Simulation summary

Crystal  Space group  Case  Functional  Remark  ω_max(Γ) [cm⁻¹]
TaCu  P-6m2  -  DFT-PBEsol  without LO-TO splitting  215
Ac1 Cs1 Se1 Te1  R3m, no. 160  uniaxially strained by -2.4% along [0001], zero transverse strain  DFT-PBEsol  without LO-TO splitting  130
P3 Se2 Te1 Y6  C2/m, no. 12  -  DFT-PBEsol  without LO-TO splitting  332
Hf1 Mg1 Pd2  Fm3̄m, no. 225  +2% biaxial strain parallel to (111)  DFT (r2SCAN)  without LO-TO splitting  273
KTlO2  R-3m  -  hybrid DFT (HSE06)  without LO-TO splitting  445
Ag4 Ge1 S6 Si1  Cm, no. 8  -  MACE-MPA-0 (machine-learned potential)  without LO-TO splitting  522
Mg1 Te4 Y2  R3̄m, no. 166  -  DFT (LDA)  without LO-TO splitting  248
L12 TiPd3  Pm-3m  +2% biaxial strain in the (001) plane, other dimensions held  SevenNet-l3i5 (machine-learned potential)  without LO-TO splitting  200